{"formula": "the reaction Rh(acac)3* → Rh(CH3C(O)CHC(CH2)O)(acac)2* + H* on Rh(211) precovered with 5.6 O per nm²", "case": "1.78 nm² cell, acac: acetylacetonate", "xc": "rev-vdW-DF2", "stretched C-H bond length in the TS geometry (bond breaking) [Å]": 1.53, "ν_imag of the transition state (magnitude, slab frozen) [1/cm]": 740, "q_Bader(ads) at the TS [e]": 0.26, "ZPE correction to E_a,fwd [eV]": -0.15}